Calculated properties

When AgZn7Ta16O48 (#8) is calculated with r2SCANh, the calculated band gap is 1.9 eV.